Computed values

* TbInO3 (P63cm): HSE06 formation energy -2.66 eV/atom
* rock-salt MgS: HSE06 formation energy -1.59 eV/atom; vs measured: formation enthalpy = -351.6 kJ/mol (298 K)
* Li$_3$NiFe$_4$O$_8$ (P$\bar{4}$m2): r²SCAN+U formation energy -1.76 eV/atom
* wurtzite-derived CdGeN$_2$: r²SCAN+rVV10 formation energy -0.17 eV/atom
* NbMoC (Fdd2): r2SCAN formation energy -0.37 eV/atom
* Fe$_2$SiSe$_4$ (Pnma): r2SCAN formation energy -0.39 eV/atom
* Y$_3$AlN$_2$ (P6$_3$/mmc): r2SCAN formation energy -1.36 eV/atom
* Sc$_6$AsSe$_5$ (C2/m): r2SCAN formation energy -1.80 eV/atom
* BiGaTeO$_6$ (P312): HSE06 formation energy -1.34 eV/atom
* α-AlF$_3$: r2SCAN formation energy -3.87 eV/atom; vs measured: formation enthalpy = -1510.4 kJ/mol (single crystal, 298.15 K, fluorine combustion calorimetry)
* In$_2$Ge$_2$O$_7$ (P2$_1$), spin polarisation off: r2SCAN formation energy -1.83 eV/atom
* ordered Mg$_{0.5}$Zn$_{0.5}$S (Pna2$_1$): r2SCAN formation energy -1.31 eV/atom